{"formula": "Sn16Ga2Ag9", "sg": "Cm, #8", "case": "pair in the far arrangement", "xc": "DFT-r2SCAN", "remark": "doubtful", "E_int of the pair (< 0 for attraction) [eV]": -0.010}
{"formula": "Nb2HgTl5S8", "sg": "I-4m2, #119", "case": "pair in the far arrangement", "xc": "DFT-PBEsol", "E_int of the pair (< 0 for attraction) [eV]": -0.741}
{"formula": "CdAl5Ni2Pt3Co", "sg": "P1, #1", "case": "pair in the far arrangement", "xc": "PET-OMat-S (machine-learned potential)", "remark": "not the ground state; doubtful: the cell, or its vacuum, may be too small for this result", "E_int of the pair (< 0 for attraction) [eV]": 0.052}
{"formula": "Au4Ca4ZrBa7", "sg": "Cm, #8", "case": "mid pair", "xc": "DFT-HSE06", "remark": "doubtful: it includes the strain energy of another functional's geometry", "E_int of the pair (< 0 for attraction) [eV]": 0.046}